Calculated properties

We ran a mean-field microkinetic model on RPBE//rev-vdW-DF2 (worse than guessing on published processes) on thermal ALD of Ti5Si3 on Si/Ti-terminated Ti5Si3(0001) from Ti(N(CH3)2)2Cl2, then SiH4 (doses: 10 Pa for 2 s then 100 Pa for 10 s, with 5 s purges) (remark: this model missed its lab check; growth from the precursor alone may be false; the model has no sink for the precursor's carbon, so any that stays limits growth; no growth of Ti5Si3, with solid TiH2 favoured; that may be false, as this functional puts deposition too far uphill) and found that its net Si growth per cycle (100 °C) is 0.00 atoms/nm² and its net Ti growth per cycle (100 °C) is 0.00 atoms/nm².
We ran r2SCAN meta-GGA on a pair made of As-site S and the Ga vacancy in CuAu-I ordered GaInAs$_{2}$ (alloy with ordered site occupancies, energetically preferred defect structure taken separately for each charge) (remark: not checked against measurements) and found that its relaxation volume (charge -1, Fermi level at the valence band top) is -15.6 Å³, its relaxation volume (charge -1, Fermi level at the conduction band bottom) is -31.0 Å³, its slope of the formation energy with tensile biaxial strain in the (001) plane (charge -1, Fermi level at the valence band top) is 50 meV/%, its slope of the formation energy with tensile strain under uniaxial stress along [100] of the tetragonal cell (charge -1, Fermi level at the valence band top, minimum over orientations) is 22 meV/% and its slope of the formation energy with tensile strain under uniaxial stress along [100] of the tetragonal cell (charge -1, Fermi level at the valence band top, maximum over orientations) is 28 meV/%.